DFT results

## Zn₂SeO (space group Cmmm)
GGA-PBE results
K0: 74 GPa

## SrMg₂CO(11-20) slab (space group P3m1), film thickness 5.6 Å
GGA-PBEsol results
mean nearest-neighbour (NN) spacing: 2.173 Å
slab thickness between the outermost nuclei: 4.249 Å
min. internuclear distance: 2.013 Å

## Ni₃Sn₂Sb₂(001) slab (space group C2/m), film thickness 10.2 Å
PW91 results
surface formation energy: 0.79 J/m²

## ZrPtS₂Se₂ (space group P3m1)
DFT-LDA results
density of states within about 0.4 eV of the Fermi energy: 0.142 states/eV per atom